Calculated properties

Ba2CuSi2O7 (No. 15) was studied in r²SCAN, where its electric field gradient (EFG) V_zz at barium nuclei equals 7.78 ×10²¹ V/m², its EFG asymmetry parameter η at the Ba site equals 0.37, its magnitude of the Ba quadrupole coupling constant equals 44.4 MHz, its highest-frequency Ba NQR line equals 22.7 MHz, its electric field gradient (EFG) V_zz at copper nuclei equals -17.8 ×10²¹ V/m² and its EFG asymmetry parameter η at the Cu site equals 0.19. Within r²SCAN + spin-orbit coupling, lithium thallium mercury sulfide (LiTlHgS2) (No. 12) is found to have a valence-band spin-splitting energy of 0.00 meV, a valence-band spin-splitting coefficient α of 0.00 eV Å, a conduction band spin-splitting energy of 0.00 meV and a conduction band spin splitting parameter α_c of 0.00 eV Å. C2H6Cl4STe (No. 14) was studied in r²SCAN+rVV10, where its C 2p PDOS per atom integrated over occupied states equals 3.4, its centroid of the occupied C 2p PDOS (E_VBM = 0) equals -4.78 eV, its H 1s PDOS per atom integrated over occupied states equals 0.6, its centroid of the occupied H 1s PDOS (E_VBM = 0) equals -4.92 eV, its Te 5s PDOS per atom integrated over occupied states equals 1.9 and its centroid of the occupied Te 5s PDOS (E_VBM = 0) equals -10.89 eV. Within r²SCAN+U, Zn2FeWO6 (P1) is found to have an energy offset ΔE to the next same-spin valence band of 1.01 eV.